DFT results

WSn₃S₅Se₃ (Cm) by SevenNet-0 (machine-learned potential) → bulk modulus 27 GPa